orthorhombic niobium tungsten carbide (NbWC2) (space group Imm2, No. 44) by MS2 (remark: doubtful: it includes the strain energy of another functional's geometry) → energy of mixing from WC and NbC in the P-6m2 structure 9.923 meV/atom